Calculated properties

We ran r²SCAN on an O atom (bonded to 3 In and 1 Zn; 3.88 Å from the defect) at interstitial H (charge -1; as H on metal; nearest metals In at 1.8 Å, Zn at 2.3 Å, In at 2.8 Å, Zn at 3.0 Å and Zn at 3.1 Å) in amorphous phase of In-Ga-Zn-O with 4:2:3 cation stoichiometry (remark: such values missed their lab check; a learned potential made the glass; usually not the lowest form at this charge) and found that its C_Q(¹⁷O) is -1.94 MHz and its EFG tensor asymmetry is 0.64.
We ran HSE06 on r2SCAN geometries on an O atom (bonded to 2 In and 2 Ga; 2.87 Å from the defect) at an O vacancy (charge 0; the missing O was bonded to 3 In and 1 Zn; nearest metals Zn at 1.7 Å, In at 1.8 Å, In at 2.6 Å, In at 3.1 Å and In at 3.3 Å) in a-InGaZnO4 obtained at a quenching rate of 3 K ps⁻¹ (remark: such values missed their lab check; a learned potential made the glass; the sign means little, as η is near 1) and found that its C_Q(¹⁷O) is -1.43 MHz.
When an O atom (bonded to 2 In and 1 Zn; 3.96 Å from the defect) at interstitial H (charge -1; as H on metal; nearest metals In at 2.0 Å, In at 2.0 Å, Zn at 2.4 Å, Zn at 2.8 Å and In at 3.6 Å) in amorphous phase of In-Ga-Zn-O with 5:1:3 cation stoichiometry is calculated with r²SCAN (remark: such values missed their lab check; a learned potential made the glass; usually not the lowest form at this charge), the C_Q(¹⁷O) is 4.46 MHz and the EFG tensor asymmetry is 0.50.
When an O atom (bonded to 1 In and 2 Ga at 1.91 to 2.09 Å) in amorphous phase of In-Ga-Zn-O with 1:3:2 cation stoichiometry (pristine structure from quench run 3) is calculated with r²SCAN (remark: such values missed their lab check; a learned potential made the glass), the C_Q(¹⁷O) is 4.97 MHz and the EFG tensor asymmetry is 0.52.
When an O atom (bonded to 3 Ga; 2.72 Å from the defect) at an O vacancy (charge +2; the missing O was bonded to 4 Ga; nearest metals Ga at 2.2 Å, Ga at 2.2 Å, Ga at 2.5 Å, Ga at 2.7 Å and Ga at 3.5 Å) in amorphous In-Ga oxide (In:Ga = 1:5) is calculated with r²SCAN (remark: such values missed their lab check; a learned potential made the glass), the C_Q(¹⁷O) is 5.82 MHz and the EFG tensor asymmetry is 0.18.
We ran HSE06 on r2SCAN geometries on an O atom (bonded to 1 In, 2 Ga and 1 Zn at 1.90 to 2.50 Å) in amorphous phase of In-Ga-Zn-O with 2:3:1 cation stoichiometry (pristine structure from quench run 1) (remark: such values missed their lab check; a learned potential made the glass) and found that its C_Q(¹⁷O) is 3.39 MHz.
When an O atom (bonded to 4 In; 3.92 Å from the defect) at an O vacancy holding one H (charge +1; as H on metal; the missing O was bonded to 2 In and 1 Ga; nearest metals In at 2.0 Å, In at 2.1 Å, Ga at 2.8 Å, In at 3.1 Å and Ga at 3.2 Å) in amorphous ternary oxide containing indium and gallium in a mole ratio of 2 to 1 is calculated with HSE06 on r2SCAN geometries (remark: such values missed their lab check; a learned potential made the glass; includes a lasting rearrangement of the glass; the sign means little, as η is near 1), the C_Q(¹⁷O) is -3.04 MHz.
We ran LAK on r2SCAN geometries on an O atom (bonded to 3 In and 1 Ga; 3.54 Å from the defect) at interstitial H (charge -1; as a hydroxyl; nearest metals In at 2.5 Å, In at 2.7 Å, Zn at 2.8 Å, Zn at 2.8 Å and In at 2.9 Å) in amorphous In-Ga-Zn oxide (In:Ga:Zn = 2:1:1) (remark: such values missed their lab check; a learned potential made the glass; the structure isn't a minimum in HSE06; metals trap two of the electrons, and in HSE06 such forms are almost never as stable as charge +1; includes a lasting rearrangement of the glass) and found that its C_Q(¹⁷O) is 2.70 MHz.
When an O atom (bonded to 2 In and 1 Ga; to 1 In, 1 Ga and 1 Zn without the defect; 2.64 Å from the defect) at interstitial H (charge -1; as H on metal; nearest metals Zn at 1.7 Å, In at 1.9 Å, Ga at 2.4 Å, Zn at 3.2 Å and In at 3.3 Å) in amorphous phase of In-Ga-Zn-O with 3:1:2 cation stoichiometry is calculated with HSE06 on r2SCAN geometries (remark: such values missed their lab check; a learned potential made the glass; usually not the lowest form at this charge), the C_Q(¹⁷O) is 5.03 MHz.
We ran HSE06 on r2SCAN geometries on an O atom (bonded to 2 In and 1 Zn; 2.84 Å from the defect) at interstitial H (charge -1; as H on metal; nearest metals In at 1.8 Å, In at 1.9 Å, Ga at 3.1 Å, Ga at 3.3 Å and In at 3.3 Å) in amorphous phase of In-Ga-Zn-O with 10:1:1 cation stoichiometry (remark: such values missed their lab check; a learned potential made the glass; usually not the lowest form at this charge; includes a lasting rearrangement of the glass) and found that its C_Q(¹⁷O) is 5.52 MHz.
We ran LAK on r2SCAN geometries on an O atom (bonded to 2 In, 1 Ga and 1 Zn; 3.35 Å from the defect) at an O vacancy (charge 0; the missing O was bonded to 2 In and 2 Zn; nearest metals Zn at 1.7 Å, In at 1.7 Å, In at 2.3 Å, Zn at 3.0 Å and Ga at 3.5 Å) in amorphous phase of In-Ga-Zn-O with 1:1:2 cation stoichiometry (remark: such values missed their lab check; a learned potential made the glass; the structure isn't a minimum in HSE06) and found that its C_Q(¹⁷O) is -1.67 MHz.
When an O atom (bonded to 3 In; 3.55 Å from the defect) at an O vacancy (charge 0; the missing O was bonded to 3 In; nearest metals In at 1.9 Å, In at 2.5 Å, In at 2.5 Å, In at 3.1 Å and In at 3.3 Å) in amorphous ternary oxide containing indium and zinc in a mole ratio of 5 to 1 is calculated with LAK on r2SCAN geometries (remark: such values missed their lab check; a learned potential made the glass; it may ionize in a larger cell), the C_Q(¹⁷O) is 3.53 MHz.
When an O atom (bonded to 2 Ga and 1 Zn; 2.69 Å from the defect) at an O vacancy holding one H (charge -1; as H on metal; the missing O was bonded to 3 Ga; nearest metals Ga at 1.8 Å, Ga at 1.9 Å, Ga at 2.3 Å, Zn at 3.1 Å and Zn at 3.2 Å) in amorphous ternary oxide containing gallium and zinc in a mole ratio of 1 to 1 is calculated with LAK on r2SCAN geometries (remark: such values missed their lab check; a learned potential made the glass; metals trap two of the electrons, and in HSE06 such forms are almost never as stable as charge +1), the C_Q(¹⁷O) is 3.22 MHz.
We ran HSE06 on r2SCAN geometries on an O atom (bonded to 2 In and 2 Zn; 3.82 Å from the defect) at interstitial H (charge -1; as a hydroxyl; nearest metals Zn at 2.3 Å, Zn at 2.3 Å, In at 2.5 Å, Zn at 2.6 Å and Zn at 2.6 Å) in amorphous ternary oxide containing indium and zinc in a mole ratio of 1 to 5 (remark: such values missed their lab check; a learned potential made the glass; it may ionize in a larger cell; metals trap two of the electrons, and in HSE06 such forms are almost never as stable as charge +1; includes a lasting rearrangement of the glass) and found that its C_Q(¹⁷O) is 2.43 MHz.
When an O atom (bonded to 2 In and 1 Ga; 3.05 Å from the defect) at an O vacancy holding two H (charge +2; as one H on metal and a hydroxyl; the missing O was bonded to 1 In and 2 Ga; nearest metals Ga at 1.7 Å, Ga at 2.2 Å, In at 2.4 Å, In at 3.2 Å and Ga at 3.4 Å) in amorphous ternary oxide containing indium and gallium in a mole ratio of 3 to 1 is calculated with r²SCAN (remark: such values missed their lab check; a learned potential made the glass; includes a lasting rearrangement of the glass), the C_Q(¹⁷O) is 4.51 MHz and the EFG tensor asymmetry is 0.19.
When an O atom (bonded to 5 In at 2.23 to 2.43 Å) in amorphous ternary oxide containing indium and zinc in a mole ratio of 2 to 1 (pristine structure from quench run 2) is calculated with r²SCAN (remark: such values missed their lab check; a learned potential made the glass), the C_Q(¹⁷O) is 2.91 MHz and the EFG tensor asymmetry is 0.60.